According to HSE06, the point defect Ga<sub>Mo</sub> in 2H-MoSe<sub>2</sub> has a shortest Ga–Se bond length, q = 0 of 2.54 Å, a Ga displacement from the ideal lattice site, charge state 0 of 0.08 Å, a shortest Ga–Se bond length, q = -2 of 2.51 Å and a Ga displacement from the ideal lattice site, charge state -2 of 0.09 Å. According to r2SCAN+rVV10, Ga on Cd's site in wurtzite CdSe (space group P63mc) has a shortest Ga–Se bond length, q = +1 of 2.44 Å and a Ga displacement from the ideal lattice site, charge state +1 of 0.01 Å.